DFT results

Crystal & Symmetry & Case & Theory & Theoretical band-gap energy [eV] \\
\hline
CsRb$_2$InBr$_4$ & P2/m & under uniaxial strain of +3.6% in the [010] direction & HSE06 hybrid DFT & 3.93 \\